Computed values

We ran HSE06 on r²SCAN geometries on an O atom (bonded to 2 Ga and 1 Zn; 2.80 Å from the defect) at an O vacancy holding two H (charge 0; as two H on metals; the missing O was bonded to 1 In and 3 Zn; nearest metals Zn at 1.8 Å, In at 1.9 Å, Zn at 2.0 Å, Zn at 3.2 Å and Zn at 3.2 Å) in reduced-density amorphous InGaZnO4 (ρ = 4.75 g cm⁻³) (remark: such values missed their lab check; a learned potential made the glass; includes a lasting rearrangement of the glass; the sign means little, as η is near 1) and found that its ¹⁷O C_Q is 4.97 MHz.

When an O atom (bonded to 1 In and 2 Ga at 1.84 to 2.25 Å) in a-In–Ga–Zn–O with cation ratio In:Ga:Zn = 2:3:1 (pristine structure from quench run 7) is calculated with LAK on r²SCAN geometries (remark: such values missed their lab check; a learned potential made the glass; the sign means little, as η is near 1), the ¹⁷O C_Q is -5.22 MHz.

When an O atom (bonded to 3 In and 1 Zn; 3.46 Å from the defect) at interstitial H (charge -1; as H on metal; nearest metals In at 1.9 Å, In at 2.0 Å, Zn at 2.7 Å, In at 3.2 Å and In at 3.4 Å) in amorphous In-Zn-O with In:Zn = 5:1 is calculated with LAK on r²SCAN geometries (remark: such values missed their lab check; a learned potential made the glass; usually not the lowest form at this charge), the ¹⁷O C_Q is 2.86 MHz.

We ran r2SCAN on an O atom (bonded to 3 In; 2.76 Å from the defect) at an O vacancy holding two H (charge +2; as one H on metal and a hydroxyl; the missing O was bonded to 4 In; nearest metals In at 2.1 Å, In at 2.2 Å, In at 2.5 Å, In at 2.6 Å and Ga at 3.6 Å) in amorphous In-Ga oxide (In:Ga = 2:1) (remark: such values missed their lab check; a learned potential made the glass) and found that its ¹⁷O C_Q is 5.72 MHz and its η (EFG) is 0.53.